First-principles data

When the aqueous reaction of water with the InP model cluster In(OH)$_2$(H$_2$O)-PH$_2$ that breaks the In–P bond (no further explicit waters, etchant at 1 mol/L, hydrolysis) is calculated with B3LYP-D4/C-PCM (remark: this method missed its lab check; a lower path may exist; the metal has fewer neighbors than in many solids, so may react far more easily than its film; the metal may hold too few waters; ωB97M-V's barriers on metals are below measured ones), the Gibbs free energy increase at 25 °C between the two points that define the ωB97M-V barrier is 141.6 kJ mol⁻¹.

We ran B3LYP-D4/C-PCM on aqueous-phase scission of the indium–oxygen bond in In(OH)F(H$_2$O)-OIn(OH)$_2$(H$_2$O) (a molecular model for In$_2$O$_3$) by the F⁻ ion (3 further explicit waters, etchant at 1 mol/L, a path on which the metal first binds the new group) (remark: this method missed its lab check; rough, as its top isn't a saddle; the metal has fewer neighbors than in many solids, so may react far more easily than its film; the metal may hold too few waters; ωB97M-V's barriers on metals are below measured ones; forms with a further bridge, which can be much lower, were left out) and found that its Gibbs free energy increase at 25 °C between the two points that define the ωB97M-V barrier is 27.9 kJ mol⁻¹.

When HF$_2$⁻-mediated cleavage of the Si–O bond of SiF$_2$-O in cyclic SiF$_2$O(SiH$_2$O), a molecular model of strained SiO$_2$, in water (3 further explicit waters, etchant at 1 mol/L, associative path) is calculated with B3LYP-D4/C-PCM (remark: this method missed its lab check), the Gibbs free energy increase at 25 °C between the two points that define the ωB97M-V barrier is 42.0 kJ mol⁻¹.

We ran B3LYP-D4/C-PCM on aqueous H$_2$O$_2$/F⁻ oxidation of the Ge-Si bond in a GeH$_2$(SiH$_3$)-SiH$_3$ cluster representing SiGe (3 further explicit waters, etchant at 1 mol/L, its parts already together, multistep oxidation) (remark: this method missed its lab check; ωB97M-V's barriers for Ge and SiGe are far above those from measured etch rates) and found that its Gibbs free energy increase at 25 °C between the two points that define the ωB97M-V barrier is 102.7 kJ mol⁻¹.